Simulation summary

r2SCAN+rVV10 run on Ru (0001), bare, reaction AlCl3 → AlCl2* + Cl* at a full inhibitor layer of (dimethylamino)trimethylsilane (bound by SiMe3(NMe2) → SiC5H14N* + ½ H2; 1.9 per nm²), supercell area of 1.57 nm² (remark: the inhibitors move aside, over an unknown barrier) finished: reacting Al–Cl bond distance at the saddle point = 2.63 Å, reacting Al–Ru bond distance at the saddle point = 2.95 Å, reacting Cl–Ru bond distance at the saddle point = 2.50 Å